Calculated properties

According to DFT (PBE), a neutral vacant magnesium site (Va<sub>Mg</sub>) in MgZnGeO<sub>4</sub> (space group I2<sub>1</sub>2<sub>1</sub>2<sub>1</sub>) (calculated in a cell of 28 atoms) has a mean outward NN displacement Δr around the defect of 0.124 angstrom and a maximum host-atom displacement of 0.285 angstrom.
According to HSEsol, the (11-20) surface of ordered Hg<sub>0.5</sub>Zn<sub>0.5</sub>Se<sub>0.5</sub>Te<sub>0.5</sub> (space group R3m) (4.3 Å thick layer) has a theoretical minimum vertical band gap of 2.378 eV.
At the DFT (PBEsol) level, MgCd<sub>2</sub>Zn<sub>3</sub>O<sub>6</sub> (space group Cm) shows a crystallographic density D<sub>x</sub> of 5.716 g/cm^3, a mean nearest-neighbour (NN) spacing of 1.995 angstrom, a lattice parameter a of 5.749 angstrom, a b-axis length of 9.997 angstrom, a c lattice constant of 5.795 angstrom and a lattice angle β of the conventional cell of 109.2 deg.
According to DFT (PBE), the (11-20) surface of Ti2PBr (space group P-6m2) (5.0 Å film) has a mean nearest-neighbour (NN) spacing of 2.464 angstrom, a height difference between the highest and lowest nuclei in the film of 5.645 angstrom and a shortest interatomic distance of 2.417 angstrom.
At the DFT-LDA level, HfSnS<sub>2</sub>Se<sub>2</sub> (space group Pm) shows a K<sub>0</sub> of 35 GPa.
According to DFT (PBEsol), cadmium at the silver position (Cd<sub>Ag</sub>) in CaAgPO<sub>4</sub> (space group Cmcm) (substitution level 1/4) has a lattice parameter a of 5.607 angstrom, a b-axis length of 9.162 angstrom, a c lattice constant of 7.007 angstrom, an average distance from the dopant site to its 4 nearest neighbors of 2.453 angstrom and a volumetric strain based on volume per atom of 1.340 %.
At the MACE-MPA-0 (machine-learned potential) level, the (100) surface of rutile IrO<sub>2</sub> (4.5 Å thick layer) shows a surface energy of 1.6 J m⁻².
According to r2SCAN meta-GGA, the (100) surface of AuTlSe2 (space group I-4m2) (3.7 Å film) has a mean nearest-neighbour (NN) spacing of 2.542 angstrom, a height difference between the highest and lowest nuclei in the film of 2.159 angstrom and a shortest interatomic distance of 2.371 angstrom.
According to DFT (PBE), sulfur at the bismuth position (S<sub>Bi</sub>) in YLuAsBi (space group R3m) (25% S substitution) has a mean density of states in a window of roughly ±0.4 eV centred on E<sub>F</sub> of 0.225 states/eV per atom.
At the DFT (PBE) level, the (0001) surface of AgMg<sub>3</sub> (space group P6<sub>3</sub>/mmc) (12.2 Å thick layer) (remark: doubtful: it includes the strain energy of another functional's geometry) shows a surface energy of 0.7 J m⁻².
At the DFT (PBE) level, a neutral vacant tin site (Va<sub>Sn</sub>) in L12 LaSn<sub>3</sub> (calculated in a cell of 32 atoms) shows a mean density of states in a window of roughly ±0.4 eV centred on E<sub>F</sub> of 0.492 states/eV per atom.
According to DFT-LDA, Al substituting for Ge in LaPd2Ge2 (space group Fmmm) (under +1.6% of biaxial strain in the (110) plane (on the ordered crystal's own axes), 25% Al) has a mean density of states in a window of roughly ±0.4 eV centred on E<sub>F</sub> of 0.659 states/eV per atom.